Simulation summary

* tetragonal rutile tin dioxide, biaxially strained by +3% in the (100) plane: B3LYP theoretical E_gap 2.81 eV [experiment: SnO2 (P42/mnm): band gap 3.5 eV (n-type electrode)]
* GeO2 (germanium dioxide) (C2/m, no. 12): TM (remark: doubtful: it includes the strain energy of another functional's geometry) E_f -1.77 eV atom⁻¹ [experiment: GeO2 (amorphous): formation enthalpy -128.3 kcal/mol (298 K, glass)]
* C4H6N6Se3 (C2/c, no. 15): rVV10 lowest ω_opt(Γ) (< 0 if imaginary) 34.18 1/cm
* Sr3In2Cu2O5Se2 (I4/mmm, no. 139): hybrid DFT (HSE06) theoretical E_gap 1.37 eV
* Sc2MnTeO8 (Cmmm, no. 65), spin-polarized, FM: DFT (r2SCAN) magnetic moment 0.25 μ_B/atom
* CaSbO3 (R-3): mBEEF mean atomic volume 13.8 Å³/atom
* Ti8Co7Ir (I4/mmm, no. 139): DFT (PBEsol) mean atomic volume 13.0 Å³/atom
* HfZrTaO6 (I4mm, no. 107): DFT (LDA) density of states N(E) averaged over approximately E_F ± 0.2 eV 0.535 states/eV per atom
* C3H5N9 (P-1), at 3 GPa: r2SCAN+D3(BJ) (remark: doubtful) reciprocal of the direction-averaged inverse hole effective mass 4.436 m_e
* Mn2Pd4InAs (R-3m, no. 166): hybrid DFT (HSE06) (remark: doubtful: it includes the strain energy of another functional's geometry) E_f -0.65 eV atom⁻¹
* UAu2 (P6/mmm, no. 191): HISS (remark: not the ground state; doubtful: it relaxed to a cell whose proportions differ from the given one's by over 8%; without LO-TO splitting) maximum zone-center phonon frequency (no LO-TO splitting) 151 1/cm
* CaCdPH (P63mc, no. 186): DD-r2SCANH theoretical minimum vertical band gap 2.608 eV